the gas-phase reaction Ga(OH)3 → Ga(OH)2 + OH was studied in a collision-limit estimate on PBE0-D3(BJ) (remark: not checked against measurements), where its upper-limit estimate of log10(k∞ / s⁻¹) at T = 200 °C equals -26.8, its upper-limit estimate of log10(k∞ / s⁻¹) at T = 300 °C equals -18.9 and its upper-limit estimate of log10(k∞ / s⁻¹) at T = 400 °C equals -13.4.
Within HSE06, Y incorporated on the Al sublattice in α-Al2O3 (R-3c, #167) (in its lowest form at each charge) (remark: not checked against measurements) is found to have a defect relaxation volume for q = 0 of 13.1 Å3, a slope of the defect formation energy versus biaxial strain in the (001) plane (tensile positive) for charge state 0 of -427 meV/% and a strain derivative of the defect formation energy under uniaxial tension along [100], charge state 0 of -150 meV/%.